Calculated properties

PBE, unrelaxed predicts that iron vanadate (FeVO4) (space group I4_1md) has a mean altermagnetic splitting in PBE of 0.171 eV, a largest altermagnetic splitting in PBE of 0.77 eV, a spin polarisation of a current along its best direction in PBE of 11 % and a largest site moment in PBE of 3.36 μB.